Calculated properties

When a Pt dopant on a Mg site in rutile magnesium difluoride is calculated with r2SCAN (remark: this charge state isn't settled), the nearest-neighbor Pt-F distance (charge state -2) is 2.00 angstrom, the distance of the Pt atom from the lattice site, charge -2 is 1.15 angstrom, the nearest-neighbor Pt-F distance (charge state -4) is 2.55 angstrom and the distance of the Pt atom from the lattice site, charge -4 is 1.71 angstrom.